DFT results

At the r²SCAN level, Sc$_4$C in P$\bar{3}$m1 shows a net spin moment of 0.28 μ_B/atom.
According to r2SCAN+U, MnZn$_2$SrF$_8$ in I$\bar{4}$ has a N$_V$ (300 K) of 1.2e+21 cm^-3, a separation of the two highest valence bands in the VBM spin channel of 0.06 eV and a ΔE to VB top of opposite spin of 1.21 eV.